Simulation summary

compound; symmetry; case; functional; remark; E_surf [J/m2]; observed
(100)-oriented BaPtIn3 surface; P4/nmm; 4.8 Å film; vdW-DF3-opt1; doubtful: it includes the strain energy of another functional's geometry; 0.76; -
Ag7Al3; Pmm2; (110) surface, 4.7 Å film; DFT (PBEsol); -; 0.89; -
(010)-oriented CsVCl6 surface; C2/m; 13.8 Å film; DFT (r2SCAN); -; 0.06; -
(100)-oriented Hf2N2Se surface; Immm; 3.6 Å film; SevenNet-l3i5 (machine-learned potential); -; 0.94; -
(100)-oriented dimanganese boride surface; I4/mcm; 7.5 Å film; DFT (r2SCAN); doubtful: it includes the strain energy of another functional's geometry; 2.80; -
celestine (strontium sulphate); -; (001) surface, 6.9 Å film; DFT (r2SCAN); -; 0.46; -
(001)-oriented CoNiInSb surface; P2_1; 15.3 Å film; vdW-DF2; doubtful: it includes the strain energy of another functional's geometry; -0.40; -
NbRh8; I4/mmm; (110) surface, 11.4 Å film; SevenNet-l3i5 (machine-learned potential); -; 1.81; -
BaH4O2Br2; C2/c; (001) surface, 7.6 Å film; DFT (PBEsol); -; 0.19; -
(101)-oriented Sc4ZrRu5 surface; P4/mmm; 12.5 Å film; DFT (PBEsol); -; 2.46; -
(110)-oriented CoPtNi3 surface; I4mm; 7.3 Å film; hybrid DFT (HSE06); doubtful: it includes the strain energy of another functional's geometry; 1.53; -
(110)-oriented Pd5Sn surface; Cmme; 4.5 Å film; DFT (r2SCAN); -; 1.37; -
(010)-oriented Cs2PdSb2 surface; Cmcm; 22.6 Å film; DFT (r2SCAN); -; 0.16; -
(100)-oriented CdZnSSe surface; Pmn2_1; 8.1 Å film; DFT (PBEsol); -; 0.36; -
(001)-oriented Mg2Zr2Zn surface; I4/mmm; 10.3 Å film; DFT (PBEsol); -; 0.76; -
SrCaPtAu; F-43m; (110) surface, 7.6 Å film; TM; doubtful: it includes the strain energy of another functional's geometry; 0.80; -
(010)-oriented gadolinium(III) fluoride surface; Pnma; 7.0 Å film; SevenNet-l3i5 (machine-learned potential); -; 0.49; -
(110)-oriented Sc4TiIn5 surface; P4/mmm; 4.4 Å film; PET-OMat-S (machine-learned potential); -; 0.92; -
W; Pm-3n; (311) surface, 3.6 Å film; r2SCAN+SOC; doubtful: it includes the strain energy of another functional's geometry; 3.63; W (Im-3m): mean surface energy 2.9 J/m² (crystal-vapour)
(100)-oriented Ba2Ca2SbBiS surface; I4mm; 10.4 Å film; rev-vdW-DF2; doubtful: it includes the strain energy of another functional's geometry; 0.63; -
(110)-oriented LaPd2GeSb surface; P4/nmm; 6.7 Å film; PET-OMat-S (machine-learned potential); -; 0.91; -
(100)-oriented SrMg2PtGe surface; I4mm; 4.4 Å film; optB86b-vdW; doubtful: it includes the strain energy of another functional's geometry; 1.05; -
(010)-oriented NiYb surface; Pnma; 11.7 Å film; DFT (PBEsol); doubtful; 1.37; -
(11-20)-oriented SrSn2Ge2 surface; P-3m1; 9.6 Å film; DFT-LDA; doubtful: it includes the strain energy of another functional's geometry; 0.68; -